Simulation summary

| compound | method | remark | ΔE_mix vs. F-43m InSb and F-43m GaSb [meV atom⁻¹] |
|---|---|---|---|
| CuAu-ordered InGaSb2 | LDA (VWN) | doubtful: it includes the strain energy of another functional's geometry | 15.10 |